Computed values

The reaction AlI* + F* + HI(g) → AlI2* + HF(g) at a top Al atom (originally bonded to 5 F) on AlF3 in the amorphous phase (surface area of 1.39 nm² per cell) was studied in ωB97M-V//r2SCAN+rVV10 (remark: not checked against measurements; one site of one small amorphous model), where its reaction energy of the ligand's uptake equals 0.62 eV.
The reaction Ni* + CH3CN(g) → Ni(CH3CN)* at a top Ni atom (originally bonded to 5 Cl) on (10-14) surface of NiCl2 (surface area of 1.44 nm² per cell) was studied in r2SCAN+rVV10 (remark: not checked against measurements), where its reaction energy of the ligand's uptake equals -0.91 eV.
Within RPBE//r2SCAN+rVV10, the reaction ScI* + F* + SiI4(g) → ScI2* + SiFI3(g) at a top Sc atom (originally bonded to 6 F) on ScF3(100) (6-fold coordinated site) (surface area of 1.62 nm² per cell) (remark: not checked against measurements) is found to have a reaction energy of the ligand's uptake of -0.21 eV.
The reaction Hf* + TMEDA(g) → Hf(TMEDA)* (TMEDA = tetramethylethylenediamine) at a top Hf atom (originally bonded to 5 F and 1 O) on amorphous HfO2 with 6.7 F per nm² (1.19 nm² cell) was studied in RPBE//r2SCAN+rVV10 (remark: not checked against measurements; a state may be metastable; one patch of a glass that a learned potential made; the surface is metastable, as it has a lower form), where its reaction energy of the ligand's uptake equals -0.15 eV.
Within r2SCAN+rVV10, the reaction In(acac)* + F* + Sn(acac)2(g) → In(acac)2* + SnF(acac)(g) at a top In atom (originally bonded to 3 O and 3 F) on bixbyite-structure In2O3(111) fluorinated to 3.4 F per nm² (surface area of 1.78 nm² per cell) (remark: not checked against measurements; a state may be metastable) is found to have a reaction energy of the ligand's uptake of -0.01 eV.
Within ωB97M-V//r2SCAN+rVV10, the reaction HfCl3* + F* + SiCl4(g) → HfCl4* + SiFCl3(g) at a top Hf atom (originally bonded to already come out onto the surface, 6.3 Å from its site, and has 6 F) on F-covered monoclinic HfO2(-111), 18.3 F atoms/nm² (restructured surface, 1.31 nm² supercell) (remark: not checked against measurements; a state may be metastable; includes a rearrangement of the surface; the surface has many rebuilt forms, and lower ones may exist; the surface is metastable, as it has a lower form) is found to have a reaction energy of the ligand's uptake of -0.01 eV.
Within r2SCAN+rVV10, the reaction Ti(CH3)* + F* + CH4(g) → Ti(CH3)2* + HF(g) at a top Ti atom (originally bonded to 4 O and 2 F) on fluorinated anatase TiO2(101) (10.3 F nm⁻²) (surface area of 1.16 nm² per cell) (remark: not checked against measurements; a state may be metastable) is found to have a reaction energy of the ligand's uptake of 2.60 eV.
The reaction HfH2* + F* + SiH4(g) → HfH3* + SiH3F(g) at a top Hf atom (originally bonded to 6 F) on HfF4(100) (1.52 nm² cell) was studied in r2SCAN+rVV10 (remark: not checked against measurements), where its reaction energy of the ligand's uptake equals 1.10 eV.
Within RPBE//r2SCAN+rVV10, the reaction ZnCl2* + TMEDA(g) → ZnCl2(TMEDA)* (TMEDA = tetramethylethylenediamine) at a top Zn atom (originally bonded to 3 O) on bare (10-10) face of hexagonal wurtzite ZnO (surface area of 1.34 nm² per cell) (remark: not checked against measurements; a state may be metastable) is found to have a reaction energy of the ligand's uptake of -0.13 eV.
The reaction Ru(acac)2* + Hacac(g) → Ru(acac)3* + 0.5 H2(g) at the added Ru atom (originally bonded to 3 Ru) on adatom-bearing Ru(0001) (surface area of 1.57 nm² per cell) was studied in rev-vdW-DF2//r2SCAN+rVV10 (remark: not checked against measurements; crowded by its periodic images; its electronic state is in doubt), where its reaction energy of the ligand's uptake equals -0.85 eV.
Within r2SCAN+rVV10, the reaction Zr* + F* + HNMe2(g) → Zr(NMe2)* + HF(g) at the added Zr atom (originally bonded to 6 F) on β-ZrF4(100) with one added ZrF4 unit (surface area of 1.54 nm² per cell) (remark: not checked against measurements) is found to have a reaction energy of the ligand's uptake of 0.75 eV.
Within HSE06-D3(BJ)//r2SCAN+rVV10, the reaction La(NH3)* + NH3(g) → La(NH3)2* at a top La atom (originally bonded to 9 F) on (0001) surface of LaF3 (surface area of 1.33 nm² per cell) (remark: not checked against measurements; a state may be metastable) is found to have a reaction energy of the ligand's uptake of -0.11 eV.
Within ωB97M-V//r2SCAN+rVV10, the reaction HfH2* + F* + H2(g) → HfH3* + HF(g) at a top Hf atom (originally bonded to 6 F) on HfF4 in the amorphous phase (surface area of 1.39 nm² per cell) (remark: not checked against measurements; includes a rearrangement of the surface; one site of one small amorphous model) is found to have a reaction energy of the ligand's uptake of 1.93 eV.
The reaction AlH2* + F* + SiH4(g) → AlH3* + SiH3F(g) at a top Al atom (originally bonded to 2 O and 2 F) on amorphous Al2O3 with 7.2 F per nm² (1.11 nm² cell) was studied in r2SCAN+rVV10 (remark: not checked against measurements; a state may be metastable; one patch of a glass that a learned potential made; the surface is metastable, as it has a lower form), where its reaction energy of the ligand's uptake equals 1.45 eV.
Within RPBE//r2SCAN+rVV10, the reaction La* + HCOOH(g) → La(HCOO)* + H* (on O) at a top La atom (originally bonded to 6 O) on unfunctionalized hexagonal La2O3(0001) (surface area of 1.20 nm² per cell) (remark: not checked against measurements) is found to have a reaction energy of the ligand's uptake of -1.04 eV.
The reaction Ag(PMe3)* + PMe3(g) → Ag(PMe3)2* at a top Ag atom (originally bonded to 4 Cl) on (100) surface of AgCl (surface area of 1.81 nm² per cell) was studied in RPBE//r2SCAN+rVV10 (remark: not checked against measurements; a state is an ion pair, not a neutral adsorbed molecule; a state may be metastable; the whole slab distorted, so it may not be the real surface), where its reaction energy of the ligand's uptake equals -0.46 eV.